First-principles data

formula & symmetry & case & measured & method & remark & Debye temperature derived from elastic moduli [K] \\
\hline
CuAu-ordered GaP0.5As0.5 & - & - & - & DFT (r2SCAN) & - & 409.7 \\
orthorhombic InGa2As2Sb & Imm2 & - & - & PET-OMat-S (machine-learned potential) & - & 253.6 \\
trigonal YAlN2 & P3m1 & - & - & DFT (PBE) & - & 437.3 \\
TaRuCu2 & P4/mmm & - & - & DFT (PBE) & - & 319.6 \\
rhombohedral MoAg & R-3m & - & - & MACE-MPA-0 (machine-learned potential) & - & 207.8 \\
marcasite-type RuP2 & Pnnm & - & - & r²SCAN+rVV10 & - & 672.1 \\
Zn2InAlO5 & P63/mmc & - & - & DFT (PBEsol) & - & 464.6 \\
monoclinic NbWAsP3 & Cm & - & - & DFT (PBEsol) & - & 489.0 \\
monoclinic ordered In0.75Ga0.125Al0.125N & Pm & - & - & GFN1-xTB (tight binding) & - & 306.8 \\
C1b MnPtSb & - & - & - & DFT (PBEsol) & - & 216.0 \\
monoclinic ordered In0.75Sc0.25N & Pm & on the lattice of In3AlN4 & - & DFT (PBEsol) & - & 354.4 \\
cubic Fe & Fm-3m & - & Fe (phase not stated): Debye temperature 470 K (low-temperature limit, approximate) & DFT (PBEsol) & doubtful & 703.9 \\
orthorhombic ordered Ga0.6Al0.4P0.4Sb0.6 & Imm2 & - & - & PET-MAD-S 1.6 (machine-learned potential) & - & 315.3 \\
rhombohedral YInN2 & R-3m & - & - & DFT (PBE) & - & 496.0 \\
tetragonal NiPd2Zn & P4/mmm & - & - & DFT (PBEsol) & - & 302.1 \\
monoclinic Ge2OF5 & C2/m & - & - & DFT (PBE) & - & 377.0 \\